Q: What does HSE06 + spin-orbit coupling give for the GaSb$_{0.3125}$As$_{0.6875}$/Ga$_{0.125}$Al$_{0.875}$As heterojunction, strained to Al$_{0.75}$Ga$_{0.25}$As (001)?
A: The conduction band lineup (Ga0.125Al0.875As measured from GaSb0.3125As0.6875) is 0.0966 eV, the valence band lineup (GaSb0.3125As0.6875 measured from Ga0.125Al0.875As) is 0.984 eV, the theoretical band gap E$_g$ of GaSb0.3125As0.6875 is 0.902 eV and the theoretical band gap E$_g$ of Ga0.125Al0.875As is 1.98 eV.

Q: What does HSE06 + spin-orbit coupling give for Hg0.6875Cd0.3125Te/Hg0.1875Zn0.25Cd0.5625Te on CdTe(001)?
A: The conduction band lineup (Hg$_{0.1875}$Zn$_{0.25}$Cd$_{0.5625}$Te measured from Hg$_{0.6875}$Cd$_{0.3125}$Te) is 0.661 eV, the valence band lineup (Hg$_{0.6875}$Cd$_{0.3125}$Te measured from Hg$_{0.1875}$Zn$_{0.25}$Cd$_{0.5625}$Te) is 0.195 eV, the theoretical band gap E$_g$ of Hg$_{0.6875}$Cd$_{0.3125}$Te is 0.105 eV and the theoretical band gap E$_g$ of Hg$_{0.1875}$Zn$_{0.25}$Cd$_{0.5625}$Te is 0.961 eV.

Q: What does HSE06 + spin-orbit coupling give for In0.5Al0.5As/In0.25Ga0.75Sb on InAs(110)?
A: The conduction band lineup (In$_{0.25}$Ga$_{0.75}$Sb measured from In$_{0.5}$Al$_{0.5}$As) is 0.493 eV, the valence band lineup (In$_{0.5}$Al$_{0.5}$As measured from In$_{0.25}$Ga$_{0.75}$Sb) is -0.862 eV, the theoretical band gap E$_g$ of In$_{0.5}$Al$_{0.5}$As is 0.816 eV and the theoretical band gap E$_g$ of In$_{0.25}$Ga$_{0.75}$Sb is 0.447 eV.

Q: What does HSE06 + spin-orbit coupling give for In0.4375Ga0.5625As/In0.5Al0.1875Ga0.3125P on GaAs(001)?
A: The conduction band lineup (In$_{0.5}$Al$_{0.1875}$Ga$_{0.3125}$P measured from In$_{0.4375}$Ga$_{0.5625}$As) is 0.649 eV, the valence band lineup (In$_{0.4375}$Ga$_{0.5625}$As measured from In$_{0.5}$Al$_{0.1875}$Ga$_{0.3125}$P) is 0.727 eV, the theoretical band gap E$_g$ of In$_{0.4375}$Ga$_{0.5625}$As is 0.784 eV and the theoretical band gap E$_g$ of In$_{0.5}$Al$_{0.1875}$Ga$_{0.3125}$P is 2.16 eV.

Q: What does HSE06 + spin-orbit coupling give for the Zn$_{0.3125}$Hg$_{0.6875}$Te/Zn$_{0.9375}$Hg$_{0.0625}$Te heterojunction, strained to Zn$_{0.875}$Cd$_{0.125}$Te (001)?
A: The conduction band lineup (Zn0.9375Hg0.0625Te measured from Zn0.3125Hg0.6875Te) is 1.12 eV, the valence band lineup (Zn0.3125Hg0.6875Te measured from Zn0.9375Hg0.0625Te) is 0.381 eV, the theoretical band gap E$_g$ of Zn0.3125Hg0.6875Te is 0.242 eV and the theoretical band gap E$_g$ of Zn0.9375Hg0.0625Te is 1.74 eV.

Task: estimate the HSE06 + spin-orbit coupling result for the CdTe/Mg$_{0.5625}$Zn$_{0.4375}$Te heterojunction, strained to CdTe (110).
Answer: conduction band lineup (Mg0.5625Zn0.4375Te measured from CdTe) 0.500 eV, valence band lineup (CdTe measured from Mg0.5625Zn0.4375Te) 0.250 eV, theoretical band gap E$_g$ of CdTe 1.27 eV and theoretical band gap E$_g$ of Mg0.5625Zn0.4375Te 2.02 eV

Task: estimate the a dielectric-dependent hybrid + spin-orbit coupling result for the β-Al$_{0.5}$In$_{0.25}$Ga$_{1.25}$O$_3$/β-Al$_{1.5}$In$_{0.25}$Ga$_{0.25}$O$_3$ heterojunction, strained to β-Al$_{1.25}$In$_{0.5}$Ga$_{0.25}$O$_3$ ($\bar{2}$01).
Answer: conduction band lineup (β-Al$_{1.5}$In$_{0.25}$Ga$_{0.25}$O$_3$ measured from β-Al$_{0.5}$In$_{0.25}$Ga$_{1.25}$O$_3$) 0.695 eV, theoretical band gap E$_g$ of β-Al$_{0.5}$In$_{0.25}$Ga$_{1.25}$O$_3$ 5.12 eV and theoretical band gap E$_g$ of β-Al$_{1.5}$In$_{0.25}$Ga$_{0.25}$O$_3$ 6.17 eV

Task: estimate the HSE06 + spin-orbit coupling result for the GaSb$_{0.75}$As$_{0.25}$/GaAs heterojunction, strained to In$_{0.3125}$Ga$_{0.6875}$As (110).
Answer: conduction band lineup (GaAs measured from GaSb0.75As0.25) -0.378 eV, valence band lineup (GaSb0.75As0.25 measured from GaAs) 0.750 eV, theoretical band gap E$_g$ of GaSb0.75As0.25 0.480 eV and theoretical band gap E$_g$ of GaAs 0.852 eV

Q: What does HSE06 + spin-orbit coupling give for the In$_{0.3125}$Ga$_{0.6875}$As$_{0.4375}$P$_{0.5625}$/Al$_{0.5625}$In$_{0.4375}$P heterojunction, strained to GaAs (001)?
A: The conduction band lineup (Al0.5625In0.4375P measured from In0.3125Ga0.6875As0.4375P0.5625) is 0.0565 eV, the valence band lineup (In0.3125Ga0.6875As0.4375P0.5625 measured from Al0.5625In0.4375P) is 0.578 eV, the theoretical band gap E$_g$ of In$_{0.3125}$Ga$_{0.6875}$As$_{0.4375}$P$_{0.5625}$ is 1.54 eV and the theoretical band gap E$_g$ of Al0.5625In0.4375P is 2.18 eV.

Task: estimate the HSE06 + spin-orbit coupling result for In0.75Al0.1875Ga0.0625As/In0.1875Al0.8125As0.25Sb0.75 on InAs0.9375Sb0.0625(001).
Answer: conduction band lineup (In$_{0.1875}$Al$_{0.8125}$As$_{0.25}$Sb$_{0.75}$ measured from In$_{0.75}$Al$_{0.1875}$Ga$_{0.0625}$As) 1.12 eV, valence band lineup (In$_{0.75}$Al$_{0.1875}$Ga$_{0.0625}$As measured from In$_{0.1875}$Al$_{0.8125}$As$_{0.25}$Sb$_{0.75}$) -0.170 eV, theoretical band gap E$_g$ of In$_{0.75}$Al$_{0.1875}$Ga$_{0.0625}$As 0.506 eV and theoretical band gap E$_g$ of In$_{0.1875}$Al$_{0.8125}$As$_{0.25}$Sb$_{0.75}$ 1.46 eV

Q: What does HSE06 + spin-orbit coupling give for the In$_{0.375}$Ga$_{0.625}$As$_{0.875}$Sb$_{0.125}$/Al$_{0.6875}$Ga$_{0.3125}$As$_{0.5625}$Sb$_{0.4375}$ heterojunction, strained to InP (001)?
A: The conduction band lineup (Al$_{0.6875}$Ga$_{0.3125}$As$_{0.5625}$Sb$_{0.4375}$ measured from In$_{0.375}$Ga$_{0.625}$As$_{0.875}$Sb$_{0.125}$) is 0.904 eV, the valence band lineup (In$_{0.375}$Ga$_{0.625}$As$_{0.875}$Sb$_{0.125}$ measured from Al$_{0.6875}$Ga$_{0.3125}$As$_{0.5625}$Sb$_{0.4375}$) is 0.120 eV, the theoretical band gap E$_g$ of In$_{0.375}$Ga$_{0.625}$As$_{0.875}$Sb$_{0.125}$ is 0.502 eV and the theoretical band gap E$_g$ of Al$_{0.6875}$Ga$_{0.3125}$As$_{0.5625}$Sb$_{0.4375}$ is 1.53 eV.

Q: What does HSE06 + spin-orbit coupling give for the GaSb$_{0.625}$As$_{0.375}$/Al$_{0.6875}$Ga$_{0.3125}$As$_{0.4375}$Sb$_{0.5625}$ heterojunction, strained to InP (001)?
A: The conduction band lineup (Al0.6875Ga0.3125As0.4375Sb0.5625 measured from GaSb0.625As0.375) is 0.471 eV, the valence band lineup (GaSb0.625As0.375 measured from Al0.6875Ga0.3125As0.4375Sb0.5625) is 0.364 eV, the theoretical band gap E$_g$ of GaSb0.625As0.375 is 0.648 eV and the theoretical band gap E$_g$ of Al$_{0.6875}$Ga$_{0.3125}$As$_{0.4375}$Sb$_{0.5625}$ is 1.48 eV.